Simulation summary

With vdW-DF2, we obtain for an iodine-on-tellurium substitution (ITe) in SnCdCu$_{2}$Se$_{2}$Te$_{2}$ (Fmm2, orthorhombic) (on 1 of 8 sublattice sites) (remark: doubtful: it includes the strain energy of another functional's geometry) a substitution energy E$_{sub}$ of -0.32 eV.

Calculations on a vanadium-on-niobium substitution in AuNb (Cmme, orthorhombic) (on 1 of 16 sublattice sites) with GGA-PBEsol yield a substitution energy E$_{sub}$ of 0.35 eV.